Formula & Symmetry & System & Theory & Result \\
\hline
PuLi$_{2}$RbCl$_{6}$ & No. 148 & - & r²SCAN+rVV10 & cell volume per atom 29.4 Å3/atom \\
Rb$_{2}$In$_{2}$As$_{2}$O & C2/m & - & r²SCAN+rVV10 & effective mass of holes in the b direction 0.39 mₑ; m*$_{h}$,∥c 2.3 mₑ; effective hole mass m$_{h}$ along the reciprocal axis a* 4.7 mₑ \\
KIn2GaBr4 & P2/m & - & r²SCAN+rVV10 & calculated direct gap E$_{g}$^dir 1.69 eV \\
Ba2Zn3GaAl4 & P-4m2 & - & DFT-r2SCAN & σ$_{abs}$/V for a small spherical nanoparticle in water at λ = 400–700 nm 14 μm²/μm³; σ$_{abs}$/V for a small spherical nanoparticle in water at λ = 700–1350 nm 6.8 μm²/μm³ \\
La3AcH8 & Pm-3m & - & DFT-r2SCAN & nearest-neighbour La–H distance 2.46 Å; nearest-neighbour Ac–H distance 2.55 Å \\
La$_{2}$AuZn & Fm-3m & - & DFT-r2SCAN & mean Bader charge on lanthanum atoms 1.35 e; mean Bader charge on gold atoms -1.70 e; mean Bader charge on zinc atoms -1.00 e \\
triple perovskite Ba$_{3}$NiNb$_{2}$O$_{9}$ & - & - & r²SCAN+U & mean Bader charge on barium atoms 1.59 e; mean Bader charge on nickel atoms 1.37 e; mean Bader charge on niobium atoms 2.80 e; mean Bader charge on oxygen atoms -1.31 e \\
RuRh$_{4}$Pd & P4/mmm & - & DFT-r2SCAN & ruthenium 4d density of states at the Fermi energy per eV per ruthenium atom 1.00; rhodium 4d density of states at the Fermi energy per eV per rhodium atom 1.40; palladium 4d density of states at the Fermi energy per eV per palladium atom 1.07 \\
NaScCr$_{2}$O$_{8}$·2H$_{2}$O & C2/c & - & r²SCAN + SOC & spin splitting ΔE$_{VB}$ 0.00 meV; spin-splitting parameter α of the valence band 0.00 eV Å; energy separation of the spin-split conduction bands 0.00 meV; spin-splitting coefficient α for conduction electrons 0.00 eV Å \\
NiCu$_{2}$Zn & I-4m2 & - & DFT-r2SCAN & real part of the dielectric function at 633 nm -8.9; dielectric loss factor ε″ at 633 nm wavelength 24 \\
BaTmFe$_{4}$O$_{7}$ & P2$_{1}$ & - & r²SCAN+U & m$_{e}$* along b 9.0 mₑ; conduction-band effective mass along the [10−1] axis 40 mₑ \\
CsYCuBr$_{5}$ & C2/c & - & r²SCAN+rVV10 & number of electrons in occupied 5p states per Cs atom 6.0; occupied Cs 5p band centre relative to the VBM -8.03 eV; number of electrons in occupied 4d states per Y atom 1.7; number of electrons in occupied 3d states per Cu atom 9.9; occupied Cu 3d band centre relative to the VBM -0.47 eV; number of electrons in occupied 4p states per Br atom 5.5 \\
SrPt2In & Pmma & - & DFT-r2SCAN & total DOS at the Fermi energy calculated with SOC 0.48 per eV per atom \\
Sc$_{2}$CoAl$_{4}$Si$_{2}$ & I4/mmm & - & DFT-r2SCAN & principal component of the electric field gradient at the scandium site -0.41 ×10²¹ V/m²; asymmetry parameter of the electric field gradient at Sc 0.00; magnitude of e²qQ/h at the Sc site 2.16 MHz; position of the highest-frequency peak in the scandium NQR spectrum 0.462 MHz; principal component of the electric field gradient at the cobalt site 3.04 ×10²¹ V/m²; asymmetry parameter of the electric field gradient at Co 0.00 \\
CsLa$_{3}$F$_{10}$ & Fm-3m & - & DFT-r2SCAN & conduction-band effective mass 6.00 mₑ \\
SrIn$_{6}$Sn$_{4}$ & P-6m2 & - & DFT-r2SCAN & imaginary dielectric function ε$_{2}$ (interband only) at 3 eV 12; imaginary dielectric function ε$_{2}$ (interband only) at 5 eV 2.4 \\
TaO & Pm-3m & - & DFT-r2SCAN & shear modulus μ 180 GPa; elastic modulus (E) 445 GPa; Poisson's ratio ν 0.24; density 13.2 g/cc; bulk modulus −V(∂P/∂V) 284 GPa; universal elastic anisotropy index 0.34 \\
AgCoPaO$_{4}$ & Imma & - & r²SCAN+U & E(VB) − E(VB−1) in the spin channel of the valence-band maximum 0.00 eV \\
IrCuZn4 & Cmcm & - & DFT-r2SCAN & calculated band gap E$_{g}$ 0.00 eV \\
Ti$_{5}$O$_{9}$ & P1 & - & r²SCAN+U shifted to the HSE06 gap & 589 nm refractive index for polarization 36° off the c-axis 2.16; refractive index at 589 nm in a direction 36° from the b axis 2.23; refractive index at 589 nm in a direction 51° from the a axis 2.41 \\
ZnSn(SO$_{4}$)$_{2}$ & R-3 & Mössbauer hyperfine parameters of 119Sn & DFT-r2SCAN & Sn isomer shift relative to CaSnO$_{3}$ or SnO$_{2}$ 4.68 mm/s; ΔE$_{Q}$(Sn) -0.20 mm/s; principal component of the electric field gradient at the tin site 2.44 ×10²¹ V/m²; asymmetry parameter of the electric field gradient at Sn 0.00 \\
Mg6In2N & Fm-3m & - & DFT-r2SCAN & reflection dip wavelength λ$_{dip}$ 690 nm; R$_{min}$ at the reflectivity dip 55 % \\
CuPtS$_{2}$ & Pmna & - & DFT-r2SCAN & total DOS at the Fermi energy calculated with SOC 0.31 per eV per atom; cohesive energy with SOC 4.10 eV/atom \\
CaHf$_{4}$N$_{5}$ & R-3m & - & DFT-r2SCAN & T$_{lum}$ (film thickness 10 nm) 79 %; spectral width of the hyperbolic regime 0.09 eV; average interband ε₂ between 800 and 2500 nm 28 \\